PdLa3 (Cmcm, No. 63) was studied in DFT-PBEsol, where its formation enthalpy equals -0.39 eV per atom.
CuRh3Sc4 (P4/mmm, No. 123) was studied in SevenNet-l3i5 (machine-learned potential), where its formation enthalpy equals -0.87 eV per atom.
B5N4As (Imm2, No. 44) was studied in DFT-PBEsol, where its formation enthalpy equals -0.63 eV per atom.
Within DFT-PBEsol, PbO2 (C2/m) is found to have a formation enthalpy of -0.85 eV per atom. As measured, PbO2 (tetragonal, P42/mnm) has a formation enthalpy of -277.4 kJ/mol (298 K).
BiGa4In (P6/mmm, No. 191) was studied in DFT-PBEsol, where its formation enthalpy equals 0.08 eV per atom.
V8N (P42/mnm, No. 136) was studied in r2SCAN+rVV10, where its formation enthalpy equals -0.40 eV per atom.
Rb3Te2Se (P3, No. 143) was studied in DFT-HSE06, where its formation enthalpy equals -0.98 eV per atom.
Ti6ZrGe4 (R-3m, No. 166) was studied in DFT-r2SCAN, where its formation enthalpy equals -0.66 eV per atom.
Within DFT-PBEsol, Ba2CP2Br2 (C2/m, No. 12) is found to have a formation enthalpy of -1.14 eV per atom.
US2O9 (P-1, No. 2) was studied in N12 (remark: doubtful: it includes the strain energy of another functional's geometry), where its formation enthalpy equals -1.86 eV per atom.
Within rVV10, a sheet of PdNb2Te6 (C2/m) (1 layer) is found to have a formation enthalpy of -0.22 eV per atom.
Cd2K2F2BrCl3 (Pm, No. 6) was studied in PBEsol+D3 (remark: doubtful: it includes the strain energy of another functional's geometry), where its formation enthalpy equals -1.92 eV per atom.
Within DFT-r2SCAN, Al9Rh2Cu4 (R3, No. 146) is found to have a formation enthalpy of -0.52 eV per atom.
Within DFT-r2SCAN, ZrCu2Tl2S4 (C2/m, No. 12) is found to have a formation enthalpy of -0.92 eV per atom.
MgBa2H6 (Fm-3m, No. 225) was studied in SCAN (remark: doubtful: it includes the strain energy of another functional's geometry), where its formation enthalpy equals -0.54 eV per atom.
Within MS0, Al6Fe4ReMn (C2/m, No. 12) (remark: doubtful: it includes the strain energy of another functional's geometry) is found to have a formation enthalpy of -0.28 eV per atom.
Within DFT-HSE06, Cu9NiPt2 (P-3m1, No. 164) (remark: doubtful: it includes the strain energy of another functional's geometry) is found to have a formation enthalpy of -0.09 eV per atom.
ZnAgSc4 (P4/mmm, No. 123) was studied in PET-MAD-S 1.6 (machine-learned potential), where its formation enthalpy equals -0.22 eV per atom.
Within DFT (LDA), Zn2SnAs3 (Cc) (remark: doubtful: it includes the strain energy of another functional's geometry) is found to have a formation enthalpy of -0.08 eV per atom.
Within SevenNet-l3i5+D3(BJ) (machine-learned potential), PtOF2 (Pca21, No. 29) is found to have a formation enthalpy of -0.93 eV per atom.
A sheet of VSnSe4 (C2/m) (1 layer) was studied in rVV10, where its formation enthalpy equals -0.33 eV per atom.
V2Ca3O8 (C2/m, No. 12) was studied in SCAN (remark: doubtful: it includes the strain energy of another functional's geometry), where its formation enthalpy equals -3.12 eV per atom. Experimentally, V2Ca3O8 (R3c) has a formation enthalpy of -3782.5 kJ/mol (298 K).
Within SevenNet-l3i5 (machine-learned potential), HfScP2 (R-3m, No. 166) is found to have a formation enthalpy of -1.41 eV per atom.
BiCu4Ag2AsSe8 (Amm2, No. 38) was studied in PET-OMat-S (machine-learned potential), where its formation enthalpy equals -0.13 eV per atom.
PtRhMnMg (F-43m, No. 216) was studied in DFT (LDA) (remark: doubtful: it includes the strain energy of another functional's geometry), where its formation enthalpy equals -0.33 eV per atom.
Within DFT-PBEsol, VCu3SeS3 (R3m, No. 160) is found to have a formation enthalpy of -0.60 eV per atom.
Within BEEF-vdW, ZnMgSrBaN (Pmmm, No. 47) is found to have a formation enthalpy of -0.33 eV per atom.
beta-RuP4 (P-1, No. 2) was studied in DFT (LDA) (remark: doubtful: it includes the strain energy of another functional's geometry), where its formation enthalpy equals -0.53 eV per atom.
Within DFT-HSE06, Sn2SrTe3 (Immm, No. 71) is found to have a formation enthalpy of -0.80 eV per atom.
Within vdW-DF-C09, BaMgCu (P4/nmm) (remark: doubtful: it includes the strain energy of another functional's geometry) is found to have a formation enthalpy of 0.01 eV per atom.
Al8Fe5 (I-43m, No. 217) was studied in DFT (LDA) (remark: doubtful: it includes the strain energy of another functional's geometry), where its formation enthalpy equals -0.31 eV per atom.
Ti2Hf2N (Cmmm, No. 65) was studied in r2SCAN+rVV10+SOC, where its formation enthalpy equals -0.85 eV per atom.